Calculated properties

According to DD-PBE0 on HSE06 geometries, the (F_O + Lu_Hf) complex in monoclinic HfO2 in P21/c (charge -1, spin 1/2, on the O site with 3 Hf at a mean 2.08 Å, about C1 symmetry, nucleus: Hf with 6 O at 2.07 to 2.28 Å and 1 F at 2.16 Å, with the most spin) (remark: hardly checked against measurements for such a metal; the orbital term is left out, and may be large; the isotropic part lacks core polarization) has an isotropic ¹⁷⁷Hf hyperfine coupling a of -9.07 MHz and an axial ¹⁷⁷Hf hyperfine coupling b (A∥ = a + 2b) of 7.47 MHz.